Calculated properties

1. two H sitting in one O vacancy of amorphous In-Ga oxide having In:Ga = 1:5, site-averaged value: r²SCAN (remark: a learned potential made the glass; not checked against measurements; the RPA puts such levels lower in energy) transition level below conduction band (+2/0) -0.23 eV, transition level below conduction band (+2/0, after any downhill hop at each charge) -0.21 eV
2. amorphous InGaZnO_x (In/Ga/Zn molar ratio 4/2/3), Ga atom (bonded to 5 O; 3.59 Å from the defect) at an O vacancy (charge 0; the missing O was bonded to 2 In and 1 Ga; nearest metals Ga at 1.4 Å, In at 1.8 Å, In at 2.3 Å, Zn at 2.7 Å and Zn at 3.4 Å): LAK on r²SCAN geometries (remark: such values missed their lab check; a learned potential made the glass) quadrupole coupling C_Q of ⁷¹Ga 8.9 MHz
3. nonpolar orthorhombic Pbcn polymorph of HfO2 at an Mg cation fraction of 3.12% and a compensating O-vacancy site fraction of 1.56%, on a (111) polar-phase template at +3% epitaxial strain, in its own energetically favored orientation, one Hf31MgO63 quasirandom configuration: PBEsol (remark: not checked against measurements) shortest edge of the pseudocubic cell 5.009 Å, middle edge of the pseudocubic cell 5.195 Å, longest edge of the pseudocubic cell 5.554 Å
4. clean Ru(0001), bis(ethylcyclopentadienyl)ruthenium adsorbed on a full inhibitor layer of acetic acid (bound by AcOH → C2H3O2* + ½ H2; 7.6 per nm²), lateral cell area: 1.57 nm²: r²SCAN+rVV10 shortest distance from the molecule's H to an inhibitor's H 2.17 Å, height of the precursor's Ru above the undisturbed layer's top heavy atom 4.9 Å, net Bader charge of the adsorbed molecule 0.01 e
5. Ge (space group Fd-3m), ordered alloy formed by replacing 1 out of every 8 Ge atoms with Si, neutral Ge7Si supercell, space group P-43m, (111)[11-2] shear, all other stress components relaxed: r²SCAN volume change (at 21% shear strain) -0.7 %, volume change (at 24.5% shear strain) -1.2 %, volume change (at 28% shear strain) -1.9 %, volume change (at 29.8% shear strain) -2.1 %, volume change (at 31.5% shear strain) -2.3 %, volume change (at 33.2% shear strain) -2.6 %
6. V_O with added S near the a-Al2O3/a-InGa3Zn2O8 interface, in the amorphous Al2O3, 0.7 Å away from interface 1: TASK (remark: one site in one model; a metastable level in HSE06; the glass itself may hold the carrier; includes a wider rearrangement of the stack; the same calculation in HSE06 missed its lab check) transition level above valence band of amorphous InGa3Zn2O8 (+1/0) 0.30 eV
7. gaseous MnCp, name: (cyclopentadienyl)manganese: B2GP-PLYP-D3(BJ)//ωB97X-D3(BJ) vertical ionization energy 6.90 eV
8. interstitial H in amorphous In-Ga-Zn oxide (In:Ga:Zn = 5:1:6): HSE06 (relaxed in HSE06) (remark: a learned potential made the glass; not checked against measurements; the RPA puts such levels lower in energy) standard deviation over samples of the transition level (+1/-1, between each charge's most stable site, counting only the hydride at -1) 0.13 eV
9. β-phase Si3N4(0001) with surface group densities of 6.0 nm⁻² (NH2) and 6.0 nm⁻² (NH), reaction N-H* + CoCp2 → N-Co(C5H5)* + CpH (first ligand exchange), 1.50 nm² slab cell: r²SCAN+rVV10 zero-point correction to the activation barrier (from the adsorbed state) -0.13 eV, zero-point correction to the transition-state energy (relative to the separated reactants) -0.12 eV, zero-point correction to the adsorption energy before reaction 0.01 eV
10. ZnGaInO4 (space group P2/m), complex of a lithium-on-zinc substitution and an interstitial hydrogen atom, Ga and Zn ordered in rows, charge +1, spin 1/2, about C1 symmetry, nucleus: H with 1 O at 0.99 Å and 1 Li at 1.82 Å, part of the defect, 3.1 Å from the atom with the most spin: HSE06 isotropic ¹H hyperfine coupling a 0.01 MHz, axial ¹H hyperfine coupling b (A∥ = a + 2b) 1.99 MHz, net spin on the atom (in its Voronoi cell) -0.001 electrons
11. FeF3(H2O)2⁻ (aq), trigonal bipyramidal, quintet: ωB97M-V/SMD//B3LYP-D4 with no outer waters HOMO energy -7.552 eV, LUMO energy (may be a diffuse state) 0.778 eV, continuum solvation energy -356.9 kJ/mol, dipole moment (about the center of mass) 5.04 D
12. gas-phase dissociative ionization e⁻ + GeMe2F2 → GeMe2F⁺ + F + 2 e⁻: r²SCAN-D4//ωB97X-D3(BJ) (remark: not checked against measurements) thermochemical threshold energy at 0 K 12.75 eV
13. MoH2(cyclo[CCHCHCHCH])Cp adsorbed on Si-terminated hexagonal MoSi2(10-11): rev-vdW-DF2 shortest bond from adsorbate Mo to surface Si 2.61 Å, shortest bond from adsorbate Mo to surface Mo 3.19 Å, shortest bond from adsorbate C to surface Si 1.89 Å, shortest bond from adsorbate H to surface Mo 1.88 Å, longest Mo-C bond length within the adsorbate 2.36 Å, longest C-C bond length within the adsorbate 1.50 Å
14. reaction SiN(C(CH3)(NCH3))(CH3)* → Me-amd* + Si* on Si-terminated CoSi2(111), Me-amd: N,N'-dimethylacetamidinate: rev-vdW-DF2 N-Si distance in the transition state (breaking bond) 2.85 Å, magnitude of the transition state's imaginary frequency (rigid slab) 89 cm-1, net Bader charge on the adsorbate in the transition state -0.42 e, zero-point correction to the forward barrier -0.10 eV
15. SiH3N(CH3)2* dissociation to N(CH3)2* and SiH3* on the silicon-terminated (021) surface of C49-phase TiSi2 (a < c < b setting): rev-vdW-DF2 (remark: this method missed its lab check; the surface itself rearranges; the barrier may be too low, as DFT didn't follow the whole path) activation barrier from the adsorbed reactant 0.58 eV, energy of the transition state relative to the gas-phase reactant -0.71 eV
16. conversion of adsorbed Al(C2H5)3 and adsorbed TiF4 into adsorbed Al(C2H5)3F and adsorbed TiF3 on Al-terminated Al3Ti(110): harmonic transition-state theory on RPBE//rev-vdW-DF2 (remark: only an estimate, as no saddle converged; a reactant or product has no intact minimum) log10 of the backward rate constant in s⁻¹ (300 °C, per site at unit coverages) 6.9
17. Si-O bond scission in Si(CH3)(OH)2-OSiH3 (low-k OSG cluster model) by aqueous HF in the presence of HCl, 3 additional explicit water molecules, 1 M preassociated etchant, associative pathway: r²SCAN-D4/SMD//B3LYP-D4 (remark: this method missed its lab check) Gibbs energy of the product complex relative to the separated reactants (25 °C) 0.4 kJ/mol
18. free-standing (001) slab of monoclinic (P21/c) Hf0.5Zr0.5O2 with 6 cation layers, Hf/Zr alternating plane by plane, after adsorption of 1 HF per side per 27 Å² cell: r²SCAN+rVV10 (remark: not checked against measurements; sensitive to the arrangement of H) mean bond length of F bound to 2 cations (at the face with the lower vacuum level) 2.14 Å, mean Bader charge of F bound to 2 cations (at the face with the lower vacuum level) -0.76 e, mean bond length of O bound to 2 cations (at the face with the lower vacuum level) 1.98 Å, mean Bader charge of O bound to 2 cations (at the face with the lower vacuum level) -1.22 e, mean bond length of O bound to 3 cations (at the face with the lower vacuum level) 2.10 Å, mean Bader charge of O bound to 3 cations (at the face with the lower vacuum level) -1.31 e
19. the aqueous oxidation of the In-N bond of In(OH)2(H2O)-NH2 (a cluster model of InN) by Br2, 3 further explicit waters, etchant at 1 mol/L, multistep oxidation: LC-ωPBE-D3(BJ)/SMD//B3LYP-D4 (remark: this method missed its lab check; no saddle was found, so a constrained structure stands in for it; in ωB97M-V/SMD it lies below a neighboring minimum, so is no barrier from that side; includes the metal's uptake of water; the metal may hold too few waters) Gibbs energy of the second transition state relative to the separated reactants (Br-Br breaks, 25 °C) 5.9 kJ/mol
20. 180° domain wall on (100) in polar orthorhombic (Pca21) HfO2, unflipped tetragonal pattern, in-register polar layers, under +1.5% (a) and 0% (b) strain orthogonal to the polar axis: r²SCAN+rVV10 mean bond length of Hf (inside a domain) 2.151 Å, mean bond length of Hf (at the wall) 2.147 Å, mean bond length of Hf (at the moving wall's transition state) 2.159 Å
21. fluorinated bixbyite In2O3(111), with 10.1 F per nm², surface In atom (bonded to 3 O and 4 F; 1.9 Å below the surface's top heavy atom): r²SCAN on r²SCAN+rVV10 geometries (remark: one of several forms of this termination) Bader charge of In (ground state) 2.08 e, Bader charge of In (with the core hole, counting its charge) 2.55 e
22. Be-doped wurtzite AlN with 6.25% cation substitution and compensating N vacancies on 2.08% of N sites, stress-free, Al45Be3N47 SQS supercell, one configuration: LDA (remark: the same calculation in r2SCAN+rVV10 missed its lab check) optical permittivity perpendicular to c 4.51, optical permittivity along c 4.76
23. SiO2 on Si0.75Ge0.25(001) coherently strained to Si, Si dangling bond (backed by two Si and one Ge, a centre of the Pb family) near the interface, 0.9 Å into the Si0.75Ge0.25 from interface 1, total charge 0, reaction: Si• + H2O → Si-OH + H: LC-ωPBE + transition-state theory with a kT/h prefactor (remark: one path at one site in one model; the released atom ends up bonded, not free; not checked against measurements) log10 of the zero-point-corrected forward rate per second (at 125 °C) 1.4, log10 of the zero-point-corrected forward rate per second (at 400 °C) 6.3
24. unimolecular decomposition of WCl2Br(g) to WCl2(g) and Br(g): CCSD(T)//ωB97X-D3(BJ) (remark: not checked against measurements; a ground state's spin is unsure) bond dissociation energy at 0 K 3.75 eV
25. crystalline SiO2 in the α-cristobalite form, (101) face, with 4.9 F atoms/nm², ligand transfer F* + AlCl2(CH3) → Cl* + AlFCl(CH3), which hands Cl to a top Si atom (originally bonded to 3 O and 1 F), lateral cell area of 1.63 nm²: ωB97M-V//r²SCAN+rVV10 (remark: r2SCAN+rVV10 missed its lab check on barriers; a higher saddle may lie on the way) activation barrier (from the adsorbed state) 0.89 eV, transition-state energy (relative to the separated reactants) 0.22 eV, reverse barrier (from the adsorbed products) 0.27 eV, overall barrier (largest rise from any state to a later one, desorption included) 0.94 eV
26. hydroxylated anatase TiO2(001), with 4.7 terminal OH per nm², Ti atom (in Cl2HOTi; bonded to O and 2 Cl, and to 2 O of the surface) of the adsorbed product of the step O-TiCl3* + H2O → O-TiCl2(OH)* + HCl (earlier: TiCl4 binds at O-H and loses Cl as HCl), coverage 0.78 per nm²: HSE06 ΔSCF on r²SCAN+rVV10 geometries (remark: its lab check passed, but had no case like this; the real surface's full reconstruction is left out; the product may have lower forms; less sure, as electrons probably drifted into a level that the hole pulls down; less sure for a transition metal in a compound) core-level Ti 2p3/2 binding-energy shift (relative to the substrate's own line) -0.17 eV
27. clean RuAl(110), Cl atom (bonded to Al and 2 Ru of the surface; one of 2 alike) of reacted SOCl2 (split into OS (on Al and Ru) and 2 × Cl (on Al and Ru)), areal coverage of 1.00 per square nanometer: RPBE ΔSCF on r²SCAN+rVV10 geometries (remark: its lab check passed, but had no case like this; other products may be lower) core-level Cl 2p3/2 binding energy (from the Fermi level, calibrated to one measured line) 198.88 eV
28. freestanding (011)-oriented ZrO2 thin film 8 cation layers thick, cut from the ferroelectric orthorhombic Pca2_1 phase, P ∥ c, 3 HF(ads) per face, 38 Å² cell: one-shot HSE06 on r²SCAN+rVV10 orbitals and geometries (remark: not checked against measurements; sensitive to the arrangement of H; the k-mesh can miss a band edge) electron affinity (from the bulk band edge, polarization's positive face) 2.10 eV, electron affinity (from the bulk band edge, polarization's negative face) 3.47 eV
29. Si–O bond-breaking reaction of the SiO2 model cluster Si(OSiH3)F2-OSiH3 with HO2⁻ (O–O bond retained) in water, 3 added explicit waters, c(etchant) = 1 mol/L, along the associative path: ωB97M-V/SMD//B3LYP-D4 (remark: this method missed its lab check; no saddle was found, so a constrained structure stands in for it) electronic energy of the first transition state relative to the separated reactants (Si-O forms) -28.5 kJ/mol
30. the gas-phase dissociative electron attachment e⁻ + SeOF → SeF + O⁻: B2GP-PLYP-D3(BJ)//ωB97X-D3(BJ) (remark: not checked against measurements) thermochemical threshold energy at 0 K 2.92 eV
31. C interstitial solute at the (110) TB in MnP-type NiSi, 1 solute atom per 0.68 nm²: r²SCAN (remark: not checked against measurements) segregation energy from an interstitial site in bulk NiSi (negative if bound) (most stable site) -0.75 eV
32. the product complex of the gas-phase reaction MoO2Br2 + Si(OCH3)(OSiH3)3 → MoO2(OSi(OSiH3)3)Br + CH3Br, singlet; second reactant: a molecular model of a methoxy group; surface modeled: silica: PW6B95-D3(BJ)//ωB97X-D3(BJ) (remark: not checked against measurements) enthalpy at 298 K relative to the separated reactants -61.3 kJ/mol